| formula | space group | case | method | remark | vibrational frequency below which modes carry 50% of the phonon heat flux [THz] | phonon mean free path at 50% cumulative thermal conductivity [nm] |
|---|---|---|---|---|---|---|
| 3C-SiC | F-43m | Bi on Si's site, charge +1, no free-carrier scattering, 1e20 defects/cm³, 300 K, relaxation-time approximation | PBEsol (partly with r2SCAN force constants) + T-matrix and Boltzmann transport | the same calculation in r2SCAN missed its lab check on dopants that give free carriers; the defect's scattering is probably a little low; from a small supercell, whose images affect the defect strongly | 6.9 | 70 |